Calculated properties

Calculations on AgZn₁₅Sn₁₆Sb₃₂ [P4̄, no. 81] with DFT (PBEsol) yield a modulus of elasticity in shear of 22 GPa and a Young's modulus of 56 GPa.
Calculations on Ge₃Se₄ [P2₁2₁2₁, no. 19] with r2SCAN+rVV10 yield a modulus of elasticity in shear of 12 GPa and a Young's modulus of 32 GPa.